DFT results

Task: estimate the rMS-RPBEl result for Ni5Ga2Sb (space group I4/mmm).
Answer: computed VBM–CBM gap 0.00 eV

Task: estimate the HSE result for a (11-20) thin film of HfAgZn (around 9 angstroms thick, outermost silver swapped out for indium).
Answer: computed VBM–CBM gap 0.00 eV

Q: What does r2SCAN+SOC give for cubic ordered BaMo0.5W0.5O3 (space group Fm-3m, #225)?
A: The computed VBM–CBM gap is 0.00 eV.

Q: What does HSE give for the (11-20) face of trigonal ordered Ba0.5Sr0.5CuSi (space group P-3m1, #164) (film thickness 8.2 Å)?
A: The computed VBM–CBM gap is 0.00 eV.

Q: What does HSE12 give for a (100) thin film of Pd2Au2Bi (film thickness ~14 Å, plane indexed on the ordered lattice)?
A: The computed VBM–CBM gap is 0.00 eV.

Task: estimate the HSE result for tetragonal Ba3SbClBr2 (space group P4/mmm, #123).
Answer: computed VBM–CBM gap 1.58 eV

Q: What does HSE give for the (001) face of cubic Co4InO8 (space group F-43m, #216) (film thickness 4.1 Å) (remark: doubtful: differences from other cells or methods may come from unequal k-meshes, smearings or other settings)?
A: The computed VBM–CBM gap is 1.78 eV.

Q: What does HSE give for the (110) face of tetragonal Sc3Rh2Al (space group P4/mmm, #123) (film thickness 4.6 Å)?
A: The computed VBM–CBM gap is 0.00 eV.

Task: estimate the GGA-PBEsol result for the (110) surface of MgHgSe2 (space group I-42d) (6.4 Å film).
Answer: computed VBM–CBM gap 1.58 eV

Q: What does r²SCAN give for the (110) surface of VMn2Co (space group Fm-3m) (8.0 Å film) (remark: doubtful)?
A: The computed VBM–CBM gap is 0.00 eV.

Q: What does r2SCAN+SOC give for the (110) face of cubic BaPdIn (space group P2_13, #198) (film thickness 10.1 Å)?
A: The computed VBM–CBM gap is 0.00 eV.

Task: estimate the GGA-PBEsol result for the (11-20) face of trigonal AlGeP (space group P3m1, #156) (film thickness 3.9 Å).
Answer: computed VBM–CBM gap 1.09 eV

Q: What does HSE give for Mg3SSe2 (space group Cc)?
A: The computed VBM–CBM gap is 3.83 eV.

Task: estimate the HSE result for the (001) face of tetragonal NiGe4 (space group P4/nbm, #125) (film thickness 10.4 Å).
Answer: computed VBM–CBM gap 0.00 eV

Q: What does LDA give for the (101) face of tetragonal Co2NiAl3 (space group P4/mmm, #123) (film thickness 10.7 Å)?
A: The computed VBM–CBM gap is 0.00 eV.

Task: estimate the LDA result for monoclinic AuClF (space group C2/c, #15).
Answer: computed VBM–CBM gap 0.00 eV